We ran harmonic transition-state theory on rev-vdW-DF2 on the bond scission of adsorbed BHF₂ that gives BF₂* and H* on ruthenium (0001) (remark: this method missed its lab check on barriers) and found that its log10(k_rev/s⁻¹) at 300 °C, per site at unit coverages is 11.8 and its log10 of the probability of reaction per surface impingement from the gas at 300 °C is 0.0.

We ran harmonic transition-state theory on r²SCAN+rVV10//rev-vdW-DF2 on the reaction Al(C2H5)(Cp)* → Al(Cp)* + C2H5* on Al-terminated θ-CuAl2(001) (remark: the same calculation in rev-vdW-DF2 missed its lab check on barriers; the path may not begin at the reactant's pose) and found that its log10(k_rev/s⁻¹) at 300 °C, per site at unit coverages is 8.2.

We ran harmonic transition-state theory on rev-vdW-DF2 on the reaction SiO* → O* + Si* on Ru/Si-terminated CsCl-type RuSi(110) (remark: this method missed its lab check on barriers) and found that its log10(k_rev/s⁻¹) at 300 °C, per site at unit coverages is 8.9 and its log10 of the probability of reaction per surface impingement from the gas at 300 °C is 0.0.

We ran harmonic transition-state theory on RPBE//rev-vdW-DF2 on the splitting of surface-bound AlH(CH₃)₂ into surface-bound Al(CH₃)₂ and H on the Al/Ni-terminated (110) face of NiAl already carrying 8.5 CO adsorbates per square nanometer (0.94 nm² cell) (remark: the products may have a lower form, or attract) and found that its log10(k_rev/s⁻¹) at 300 °C, per site at unit coverages is 4.9.

When the Langmuir–Hinshelwood step CH₃CH₂OH* + F* → CH₃CH₂O* + HF* on the (110) surface of Mo precovered with 10.7 F per nm² (1.12 nm² cell) is calculated with harmonic transition-state theory on rev-vdW-DF2 (remark: this method missed its lab check on clean surfaces' barriers; an adsorbed state may be short-lived; the layer has a lower arrangement that the search missed), the log10(k_rev/s⁻¹) at 300 °C, per site at unit coverages is 7.1.

When the reaction Ir(acac)3* → Ir(CH3C(O)CC(CH3)O)(acac)2* + H* on Ir(111) precovered with 15.5 Si per nm² (1.61 nm² cell, acac: acetylacetonate) is calculated with harmonic transition-state theory on r²SCAN+rVV10//rev-vdW-DF2 (remark: the same calculation in rev-vdW-DF2 missed its lab check on clean surfaces' barriers; an adsorbed state may be short-lived), the log10(k_rev/s⁻¹) at 300 °C, per site at unit coverages is -13.8.

When the reaction SiHBr* → SiBr* + H* on Si-terminated TaSi2(10-12) is calculated with harmonic transition-state theory on RPBE//rev-vdW-DF2, the log10(k_rev/s⁻¹) at 300 °C, per site at unit coverages is 10.9.

When the reaction C2H6* → 2 CH3* on N/Ti-terminated TiN(100) is calculated with harmonic transition-state theory on RPBE//rev-vdW-DF2, the log10(k_rev/s⁻¹) at 300 °C, per site at unit coverages is -9.6 and the log10 of the probability of reaction per surface impingement from the gas at 300 °C is -31.3.

When the reaction CHC* → CH* + C* on Ni/Si-terminated NiSi(111) is calculated with harmonic transition-state theory on rev-vdW-DF2 (remark: this method missed its lab check on barriers; the surface itself rearranges; the saddle has no imaginary mode on a rigid slab; the barrier may be too low, as DFT didn't follow the whole path), the log10(k_rev/s⁻¹) at 300 °C, per site at unit coverages is -1.7.

We ran harmonic transition-state theory on r²SCAN+rVV10//rev-vdW-DF2 on the reaction CoCp(CO)2* + H* → Co(CO)2* + CpH* on Al/Co-terminated CoAl(110) (remark: the same calculation in rev-vdW-DF2 missed its lab check on barriers; the energy of spin polarization is rev-vdW-DF2's; only an estimate, as no saddle converged; the slab's lower magnetic state isn't used) and found that its log10(k_rev/s⁻¹) at 300 °C, per site at unit coverages is 3.4.

When the reaction SiH3Br* → SiH2Br* + H* on Si-terminated C54-TiSi2(111) is calculated with harmonic transition-state theory on rev-vdW-DF2 (remark: this method missed its lab check on barriers; the saddle is mainly another motion than the bond's breaking), the log10(k_rev/s⁻¹) at 300 °C, per site at unit coverages is 6.2 and the log10 of the probability of reaction per surface impingement from the gas at 300 °C is -1.8.

When the reaction HCHO* → HCO* + H* on Al-terminated Al3Ta(110) is calculated with harmonic transition-state theory on r²SCAN+rVV10//rev-vdW-DF2 (remark: the same calculation in rev-vdW-DF2 missed its lab check on barriers; a lower minimum than the products' lies just after the saddle), the log10(k_rev/s⁻¹) at 300 °C, per site at unit coverages is 12.1.

When SiH₃SiHSiH₃* decomposition to SiH₃SiH* + SiH₃* on an Si-terminated IrSi(011) slab with axes labelled so that b < a < c is calculated with harmonic transition-state theory on optB88-vdW//rev-vdW-DF2 (remark: the same calculation in rev-vdW-DF2 missed its lab check on barriers), the log10(k_rev/s⁻¹) at 300 °C, per site at unit coverages is 0.5.

When the reaction Ti(N(CH3)2)2* + H* → Ti(N(CH3)2)* + HN(CH3)2* on Al-terminated Al3Ti(110) is calculated with harmonic transition-state theory on r²SCAN+rVV10//rev-vdW-DF2 (remark: the same calculation in rev-vdW-DF2 missed its lab check on barriers; the program warned about an electronic state; the saddle is only one stage's, and another may be higher; DFT didn't follow the whole path), the log10(k_rev/s⁻¹) at 300 °C, per site at unit coverages is 6.8.

We ran harmonic transition-state theory on r²SCAN+rVV10//rev-vdW-DF2 on the reaction Si2H6* → SiH3SiH2* + H* on Si-terminated tetragonal MoSi2(112) precovered with 19.4 Mo per nm² (1.24 nm² cell) (remark: the same calculation in rev-vdW-DF2 missed its lab check on clean surfaces' barriers; an adsorbed state may be short-lived; a pose with a barely broken bond is lower; the surface itself rearranges; the layer rearranges into a lower form than its reference; only an estimate, as no saddle converged) and found that its log10(k_rev/s⁻¹) at 300 °C, per site at unit coverages is 4.3.

When the reaction TiBr4* + AlI3* → AlBrI3* + TiBr3* on Al-terminated γ-TiAl(110) is calculated with harmonic transition-state theory on r²SCAN+rVV10//rev-vdW-DF2 (remark: the same calculation in rev-vdW-DF2 missed its lab check on barriers; the energy of spin polarization is rev-vdW-DF2's; no saddle, as the path falls straight to the products; the slab's lower magnetic state isn't used; a reactant or product has no intact minimum), the log10(k_rev/s⁻¹) at 300 °C, per site at unit coverages is 3.7.

We ran harmonic transition-state theory on r²SCAN+rVV10//rev-vdW-DF2 on CH₂CH* ⟶ CH₂C* + H* at the Si-terminated (011) facet of PtSi (lattice constants b < a < c) (remark: the same calculation in rev-vdW-DF2 missed its lab check on barriers; the surface itself rearranges) and found that its log10(k_rev/s⁻¹) at 300 °C, per site at unit coverages is 1.8.

When hydrogen transfer from Si₃H₈* to the Sc/Si-terminated ScSi(010) surface (c < a < b axis convention) to give SiH₃SiH₂SiH₂* and H* is calculated with harmonic transition-state theory on r²SCAN+rVV10//rev-vdW-DF2 (remark: the same calculation in rev-vdW-DF2 missed its lab check on barriers; the program warned about an electronic state; it probably has a faster way to split), the log10(k_rev/s⁻¹) at 300 °C, per site at unit coverages is 8.9.

We ran harmonic transition-state theory on rev-vdW-DF2 on Al(CH₃)₂I* dissociation into Al(CH₃)I* and CH₃* on Cu(111) (remark: this method missed its lab check on barriers; a bond is so stretched that an adsorbate may be little more than its pieces) and found that its log10(k_rev/s⁻¹) at 300 °C, per site at unit coverages is 10.1.

When the reaction RhCp(CO)2* → Rh(CO)2* + (Cp)* on Rh(211) is calculated with harmonic transition-state theory on r²SCAN+rVV10//rev-vdW-DF2 (remark: the same calculation in rev-vdW-DF2 missed its lab check on barriers; it probably has a faster way to split; no saddle was found on the path; the slab's lower magnetic state isn't used), the log10(k_rev/s⁻¹) at 300 °C, per site at unit coverages is 9.4 and the log10 of the probability of reaction per surface impingement from the gas at 300 °C is 0.0.

When the reaction AlH(CH3)2* + RhF6* → AlH(CH3)2F* + RhF5* on Al/Rh-terminated RhAl(110) is calculated with harmonic transition-state theory on RPBE//rev-vdW-DF2 (remark: a pose with a barely broken bond is lower; only an estimate, as no saddle converged), the log10(k_rev/s⁻¹) at 300 °C, per site at unit coverages is -25.4.

When the reaction I2* → 2 I* on N-terminated ε-TaN(10-11) is calculated with harmonic transition-state theory on rev-vdW-DF2 (remark: this method missed its lab check on barriers; no saddle, as the path falls straight to the products; a reactant or product has no intact minimum), the log10(k_rev/s⁻¹) at 300 °C, per site at unit coverages is -12.2.

When the dissociation of CH₂CC* into CH₂C* and C* on Mo/N-terminated β-Mo₂N(001) is calculated with harmonic transition-state theory on r²SCAN+rVV10//rev-vdW-DF2 (remark: the same calculation in rev-vdW-DF2 missed its lab check on barriers), the log10(k_rev/s⁻¹) at 300 °C, per site at unit coverages is -8.1.

We ran harmonic transition-state theory on RPBE//rev-vdW-DF2 on the step in which adsorbed Al(CH₃)₃ and adsorbed RuF₅ react to give adsorbed Al(CH₃)₃F and adsorbed RuF₄ on Al-terminated RuAl(100) (remark: DFT didn't follow the whole path) and found that its log10(k_rev/s⁻¹) at 300 °C, per site at unit coverages is -3.2.